BaO₂(001) (I4/mmm) on top of Si(100) (Fd3̄m) by r²SCAN+rVV10 → shortest distance across 1.70 Å, interface dipole -3.67 eV
BaSnO₃(110) (Pm3̄m) on top of Y₃Al₅O₁₂(110) (Ia3̄d) by r²SCAN+rVV10 → shortest distance across 1.76 Å
LaAlO₃(011̄2) (R3̄c) on top of Bi₂TeO₅(100) (Aem2) by r²SCAN+rVV10 → shortest distance across 2.11 Å
MoP(101̄1) (P6̄m2) on top of AlInAs₂(100) (P4̄m2) [zincblende (110)] by r²SCAN+rVV10 → shortest distance across 2.49 Å, interface dipole -0.443 eV